Simulation summary

Q: What does r2SCAN+D3(BJ) give for a sheet of tetragonal BiOBr [P4/nmm] (3 layers)?
A: The energy of cleavage is 0.3 J/m^2.

Q: What does LDA give for a sheet of tetragonal BiOCl [P4/nmm] (1 layer)?
A: The calculated lowest direct band-gap energy E_dir is 3.359 eV.
Measurements on bulk BiOCl (P4/nmm) find a smallest direct gap of 3.5 eV (298 K, optical absorption).

Task: estimate the v2-sregTM result for tetragonal Ge3PdSr [I4mm].
Answer: DOS within ~0.4 eV of EF 0.333 states/eV per atom

Task: estimate the r2SCAN+rVV10 result for cubic InLi2Ni(110) surface [F-43m] (10.8-Å-thick slab).
Answer: DOS within ~0.2 eV of EF 0.453 states/eV per atom

Task: estimate the LDA result for hexagonal C2SiV3 [P63/mmc].
Answer: DOS within ~0.4 eV of EF 0.701 states/eV per atom

Q: What does LDA give for AgGaP2S6 [C2] (remark: doubtful: it includes the strain energy of another functional's geometry)?
A: The formation energy per atom is -0.4 eV/atom.

Q: What does HSE06 give for the (010) surface of Hg2Zn3Te5 [Cm] (4.4 Å film)?
A: The surface energy is 0.2 J/m^2.

Q: What does PBEsol give for Ni2Al9 [P21/c]?
A: The DOS within ~0.4 eV of EF is 0.333 states/eV per atom.

Q: What does HSE06+D3 give for triclinic ordered Al1.5Ga0.5Te5 [P1]?
A: The mean nearest-neighbour (NN) distance of gallium for a coordination number of 4 is 2.654 Å.

Task: estimate the DD-r2SCANH result for the point defect Ga_B (site 1 of 2) in orthorhombic B4O7Sn [Pmn21] (1-in-16 replacement).
Answer: calculated largest energy gap near the Fermi level 5.810 eV and calculated energy gap between occupied and unoccupied states 5.810 eV

Task: estimate the HSE06 result for monoclinic CKN(010) surface [Cc] (8.7-Å-thick slab).
Answer: conduction band minimum below the vacuum level 0.6 eV

Task: estimate the PBEsol result for the point defect Br_S (next to 2 Te and 1 Zr) in a sheet of S4TeZr (1-in-48 replacement).
Answer: total magnetization of the cell 0.999 Bohr magnetons and maximum atom-resolved spin moment 0.098 Bohr magnetons

Q: What does PBEsol give for a neutral Fe vacancy (next to 4 Al, 2 Fe and 2 Ga) in Fe5GaAl2 [I4/mmm] (32-atom cell)?
A: The DOS within ~0.4 eV of EF is 1.019 states/eV per atom, the electron spin polarization in an energy window around EF is -34.45 %, the total magnetization of the cell is 21.4 Bohr magnetons and the maximum atom-resolved spin moment is 2.322 Bohr magnetons.

Q: What does PET-OMat-S (machine-learned potential) give for rhombohedral AgCo2Sn4 [R-3m]?
A: The arithmetic mean of the Voigt and Reuss shear moduli is 32.59 GPa, the aggregate Young's modulus Y (VRH) is 86.16 GPa, the stiffness matrix element C11 is 122.5 GPa, the stiffness matrix element C12 is 62.55 GPa, the stiffness matrix element C13 is 54.24 GPa and the stiffness matrix element C33 is 138.2 GPa.

Task: estimate the PET-OMat-S (machine-learned potential) result for monoclinic SnY2Zn [P21/m].
Answer: volume per atom 26 A^3/atom

Q: What does HISS give for orthorhombic CoPS(010) surface [Pmn21] (4.4-Å-thick slab)?
A: The conduction band minimum below the vacuum level is 5.1 eV.

Task: estimate the r2SCAN result for the point defect Zn_Si in stannite Cu2HgSiTe4 [I-42m] (1-in-4 replacement).
Answer: a-axis length 6.118 Å, c-axis lattice parameter 11.99 Å, average bond length at the dopant site (4 nearest neighbors) 2.609 Å and per-atom volume change ΔV/V0 0.100 %

Q: What does PBEsol give for the neutral point defect Vac_Cl in trigonal Cl6IrKNi [P312] (27 atoms/cell)?
A: The mean outward relaxation of the nearest neighbours around the defect is 0.042 Å and the greatest distance moved by any host atom is 0.233 Å.

Task: estimate the r2SCAN result for the (11-20) surface of VNbCSn [P-6m2] (4.7 Å film).
Answer: surface energy 2.0 J/m^2

Q: What does AM05 give for Ta substituting for Zr in ZrNi2Si2 [I4/mmm] (1 in 5) (remark: doubtful: it includes the strain energy of another functional's geometry)?
A: The substitution energy E_sub is 1.6 eV.

Q: What does optB88-vdW give for tetragonal MnPdSi2Y(100) surface [I-4m2] (4.0-Å-thick slab)?
A: The net magnetic moment μ is 0.7 μ_B/atom.

Q: What does HSE06 give for Zr5TiPt4Ni2 [Pm] (remark: doubtful: it includes the strain energy of another functional's geometry)?
A: The mixing enthalpy with respect to P21/m Ti3Pt2Ni and P21/m Zr3Pt2Ni is 8.808 meV/atom.

Task: estimate the LDA result for the (110) surface of FePtCu [Imm2] (8.6 Å film).
Answer: E_vac − EF 5.4 eV

Q: What does r2SCAN give for the point defect Hf_Ta (site 1 of 4) in trigonal C4SiTa4Ti3 [P3m1] (1-in-16 replacement)?
A: The substitution energy E_sub is -0.4 eV.